Computed values

crystal  functional  Ta-Cl bond length within the adsorbate [Å]
Ta(CH3)Cl* on the N-terminated ε-TaN(10-11) surface  rev-vdW-DF2  2.34
surface-bound Ta(CH3)Cl on silicon-terminated TaSi2(10-12)  rev-vdW-DF2  2.32